Sc5SbSe4 (space group Immm); r2SCAN meta-GGA; elongation of the equilibrium crystal habit 1.12; particle flatness (Wulff model) 1; fraction of the Wulff shape covered by the predominant {hkl} family 69 %; Wulff-averaged surface energy 0.47 J/m^2; formation energy of a 5 nm nanoparticle -1.561 eV atom⁻¹; Wadell sphericity of the Wulff polyhedron 0.80
Bi6MoO12 (space group R-3); r2SCAN meta-GGA; elongation of the equilibrium crystal habit 1.74; particle flatness (Wulff model) 1; fraction of the Wulff shape covered by the predominant {hkl} family 44 %; Wulff-averaged surface energy 0.33 J/m^2; formation energy of a 5 nm nanoparticle -1.433 eV atom⁻¹; Wadell sphericity of the Wulff polyhedron 0.89
K13Sc24S40 (space group R-3m); r2SCAN+rVV10; elongation of the equilibrium crystal habit 1; particle flatness (Wulff model) 1.23; Wulff-averaged surface energy 0.58 J/m^2; formation energy of a 5 nm nanoparticle -1.971 eV atom⁻¹; Wadell sphericity of the Wulff polyhedron 0.85
LiMg2AlTeSe3 (space group P-3m1); r2SCAN+rVV10; elongation of the equilibrium crystal habit 1; particle flatness (Wulff model) 4.25; fraction of the Wulff shape covered by the predominant {hkl} family 68 %; Wulff-averaged surface energy 0.25 J/m^2; formation energy of a 5 nm nanoparticle -1.142 eV atom⁻¹; Wadell sphericity of the Wulff polyhedron 0.63
Hg2SnSiAs4 (space group I-4); r2SCAN+rVV10; elongation of the equilibrium crystal habit 1.05; particle flatness (Wulff model) 1; fraction of the Wulff shape covered by the predominant {hkl} family 25 %; Wulff-averaged surface energy 0.65 J/m^2; formation energy of a 5 nm nanoparticle 0.096 eV atom⁻¹; Wadell sphericity of the Wulff polyhedron 0.97
Zr4NbHgCdTlB8 (space group P3m1); r2SCAN meta-GGA; elongation of the equilibrium crystal habit 1; particle flatness (Wulff model) 6.45; fraction of the Wulff shape covered by the predominant {hkl} family 78 %; Wulff-averaged surface energy 0.71 J/m^2; formation energy of a 5 nm nanoparticle -0.625 eV atom⁻¹; Wadell sphericity of the Wulff polyhedron 0.54
M-fergusonite PrNbO4; r2SCAN meta-GGA; elongation of the equilibrium crystal habit 1.08; particle flatness (Wulff model) 1.36; fraction of the Wulff shape covered by the predominant {hkl} family 27 %; Wulff-averaged surface energy 1.06 J/m^2; formation energy of a 5 nm nanoparticle -3.260 eV atom⁻¹; Wadell sphericity of the Wulff polyhedron 0.92
SrPdO3 (space group Cmcm); r2SCAN+rVV10; elongation of the equilibrium crystal habit 1.09; particle flatness (Wulff model) 1.03; fraction of the Wulff shape covered by the predominant {hkl} family 46 %; Wulff-averaged surface energy 1.48 J/m^2; formation energy of a 5 nm nanoparticle -1.525 eV atom⁻¹; Wadell sphericity of the Wulff polyhedron 0.92
Ba4Nb6O13 (space group I4mm); r2SCAN meta-GGA; elongation of the equilibrium crystal habit 1; particle flatness (Wulff model) 2.04; fraction of the Wulff shape covered by the predominant {hkl} family 49 %; Wulff-averaged surface energy 0.91 J/m^2; formation energy of a 5 nm nanoparticle -2.755 eV atom⁻¹; Wadell sphericity of the Wulff polyhedron 0.80
Hf4Sn2N3 (space group R-3m); r2SCAN meta-GGA; elongation of the equilibrium crystal habit 1; particle flatness (Wulff model) 1.01; fraction of the Wulff shape covered by the predominant {hkl} family 34 %; Wulff-averaged surface energy 1.15 J/m^2; formation energy of a 5 nm nanoparticle -1.065 eV atom⁻¹; Wadell sphericity of the Wulff polyhedron 0.91
pyrochlore Gd2Zr2O7; r2SCAN meta-GGA (remark: with most of the surface rearranged); elongation of the equilibrium crystal habit 1; particle flatness (Wulff model) 1; Wulff-averaged surface energy 1.23 J/m^2; formation energy of a 5 nm nanoparticle -3.613 eV atom⁻¹; Wadell sphericity of the Wulff polyhedron 0.93
LaPd2 (space group P-62m); r2SCAN meta-GGA; elongation of the equilibrium crystal habit 1; particle flatness (Wulff model) 1.07; fraction of the Wulff shape covered by the predominant {hkl} family 64 %; Wulff-averaged surface energy 1.06 J/m^2; formation energy of a 5 nm nanoparticle -0.629 eV atom⁻¹; Wadell sphericity of the Wulff polyhedron 0.95
La16Ni8O33 (space group I-4); r2SCAN meta-GGA (remark: with most of the surface rearranged); elongation of the equilibrium crystal habit 1; particle flatness (Wulff model) 1; Wulff-averaged surface energy 1.11 J/m^2; formation energy of a 5 nm nanoparticle -2.821 eV atom⁻¹; Wadell sphericity of the Wulff polyhedron 0.94
Zr5Ge4 (space group P41212); r2SCAN meta-GGA; elongation of the equilibrium crystal habit 1.07; particle flatness (Wulff model) 1; fraction of the Wulff shape covered by the predominant {hkl} family 40 %; Wulff-averaged surface energy 1.71 J/m^2; formation energy of a 5 nm nanoparticle -0.663 eV atom⁻¹; Wadell sphericity of the Wulff polyhedron 0.96
monoclinic Cu6Sn5; r2SCAN+rVV10; elongation of the equilibrium crystal habit 1.03; particle flatness (Wulff model) 1.02; fraction of the Wulff shape covered by the predominant {hkl} family 12 %; Wulff-averaged surface energy 1.09 J/m^2; formation energy of a 5 nm nanoparticle 0.139 eV atom⁻¹; Wadell sphericity of the Wulff polyhedron 0.97
ordered K0.5Na0.5ThMg2P2N (space group P4mm); r2SCAN+rVV10; elongation of the equilibrium crystal habit 1
WSi2O7 (space group P42212); r2SCAN meta-GGA (remark: with most of the surface rearranged); elongation of the equilibrium crystal habit 1; particle flatness (Wulff model) 2.59; fraction of the Wulff shape covered by the predominant {hkl} family 46 %; Wulff-averaged surface energy 0.99 J/m^2; formation energy of a 5 nm nanoparticle -2.561 eV atom⁻¹; Wadell sphericity of the Wulff polyhedron 0.81
Bi2Ge3Se6 (space group R-3m); r2SCAN+D4; elongation of the equilibrium crystal habit 1; particle flatness (Wulff model) 2.52; fraction of the Wulff shape covered by the predominant {hkl} family 51 %; Wulff-averaged surface energy 0.22 J/m^2; formation energy of a 5 nm nanoparticle -0.221 eV atom⁻¹; Wadell sphericity of the Wulff polyhedron 0.77
Lu2O2(O2) (space group C2/m); r2SCAN meta-GGA; elongation of the equilibrium crystal habit 1.12; particle flatness (Wulff model) 1.04; fraction of the Wulff shape covered by the predominant {hkl} family 59 %; Wulff-averaged surface energy 1.11 J/m^2; formation energy of a 5 nm nanoparticle -3.077 eV atom⁻¹; Wadell sphericity of the Wulff polyhedron 0.84
CoPt4 (space group I4/mmm); r2SCAN meta-GGA; elongation of the equilibrium crystal habit 1; particle flatness (Wulff model) 1.06; Wulff-averaged surface energy 1.79 J/m^2; formation energy of a 5 nm nanoparticle 0.128 eV atom⁻¹; Wadell sphericity of the Wulff polyhedron 0.93
ordered Cs0.5Na0.5Sr3Nb8O16 (space group Pm); r2SCAN meta-GGA (remark: with most of the surface rearranged); elongation of the equilibrium crystal habit 1.03; particle flatness (Wulff model) 2.62; fraction of the Wulff shape covered by the predominant {hkl} family 58 %; Wulff-averaged surface energy 0.91 J/m^2; formation energy of a 5 nm nanoparticle -2.674 eV atom⁻¹; Wadell sphericity of the Wulff polyhedron 0.75
In2V3Cl8 (space group C2/m); r2SCAN+rVV10; elongation of the equilibrium crystal habit 1.14; particle flatness (Wulff model) 3.01; fraction of the Wulff shape covered by the predominant {hkl} family 58 %; Wulff-averaged surface energy 0.21 J/m^2; formation energy of a 5 nm nanoparticle -1.435 eV atom⁻¹
InGa3Sb4 (space group P-43m); r2SCAN+rVV10; elongation of the equilibrium crystal habit 1; particle flatness (Wulff model) 1; Wulff-averaged surface energy 0.63 J/m^2; formation energy of a 5 nm nanoparticle -0.034 eV atom⁻¹; Wadell sphericity of the Wulff polyhedron 0.92
Sc12AlSe16 (space group P2/m); r2SCAN meta-GGA; elongation of the equilibrium crystal habit 1.04; particle flatness (Wulff model) 1.15; fraction of the Wulff shape covered by the predominant {hkl} family 60 %; Wulff-averaged surface energy 0.46 J/m^2; formation energy of a 5 nm nanoparticle -1.736 eV atom⁻¹; Wadell sphericity of the Wulff polyhedron 0.83